DFT results

Compound	Space group	Method	Remark	Result	expt.
barium chromium oxide Ba3Cr2O8	R-3m	GGA-PBE	-	maximum local magnetic moment 0.72 μ_B; net magnetization 0.11 T; magnitude of the spin polarization at the Fermi level 100 %; magnetic energy difference ΔE = E_other − EFM (lowest-energy other order) 8 meV per magnetic atom	-
AcPuO4	R-3m	r2SCAN meta-GGA	-	maximum local magnetic moment 2.88 μ_B; net magnetization 0.40 T; magnetic energy difference ΔE = E_other − EFM (lowest-energy other order) 1 meV per magnetic atom	-
LiSc2NiSi2	P-62m	r2SCAN meta-GGA	the magnetic order is undecided	maximum local magnetic moment 0.28 μ_B; net magnetization 0.05 T; magnitude of the spin polarization at the Fermi level 1 %; magnetic energy difference ΔE = E_other − EFM (lowest-energy other order) 2 meV per magnetic atom	-
barium titanium selenide BaTi2Se4	P-1	r2SCAN meta-GGA	-	maximum local magnetic moment 0.86 μ_B; net magnetization 0.13 T; magnitude of the spin polarization at the Fermi level 100 %; magnetic energy difference ΔE = E_other − EFM (lowest-energy other order) 5 meV per magnetic atom	-
cesium manganese chloride Cs3MnCl4	R-3m	r2SCAN+U	-	maximum local magnetic moment 4.46 μ_B; net magnetization 0.00 T; magnetic energy difference ΔE = E_other − EFM (lowest-energy other order) -67 meV per magnetic atom	-
Lu2NpSc2Pt5	Cmcm	GGA-PBEsol	-	maximum local magnetic moment 3.23 μ_B; net magnetization 0.00 T; magnitude of the spin polarization at the Fermi level 0.0 %; magnetic energy difference ΔE = E_other − EFM (lowest-energy other order) -13 meV per magnetic atom	-
calcium manganese iron phosphide CaMn3Fe3P4	P-6m2	r2SCAN meta-GGA	-	maximum local magnetic moment 3.18 μ_B; net magnetization 0.00 T; magnitude of the spin polarization at the Fermi level 0.0 %; magnetic energy difference ΔE = E_other − EFM (lowest-energy other order) -32.8 meV per magnetic atom	-
lanthanum lutetium titanium oxide La2LuTiO6	P21/c	r2SCAN meta-GGA	-	maximum local magnetic moment 0.62 μ_B; net magnetization 0.09 T; magnetic energy difference ΔE = E_other − EFM (lowest-energy other order) 1 meV per magnetic atom	-
YCo2H4	I41/a	r2SCAN meta-GGA	-	maximum local magnetic moment 0.70 μ_B; net magnetization 0.28 T; magnitude of the spin polarization at the Fermi level 9 %; magnetic energy difference ΔE = E_other − EFM (lowest-energy other order) 6 meV per magnetic atom	-
rubidium manganese fluoride Rb2MnF4	I4/mmm	r2SCAN+U	-	maximum local magnetic moment 4.25 μ_B; net magnetization 0.00 T; magnetic energy difference ΔE = E_other − EFM (lowest-energy other order) -21 meV per magnetic atom	-
K2NiO6Xe	Fm-3m	r2SCAN+U	-	maximum local magnetic moment 1.73 μ_B; net magnetization 0.00 T; magnetic energy difference ΔE = E_other − EFM (lowest-energy other order) -34 meV per magnetic atom	-
NiAs-type NiS	-	r2SCAN+rVV10	-	maximum local magnetic moment 1.19 μ_B; net magnetization 0.00 T; magnetic energy difference ΔE = E_other − EFM (lowest-energy other order) -255 meV per magnetic atom	ordered moment 1.5 μB (B8 (NiAs type), for Ni, at 0 K)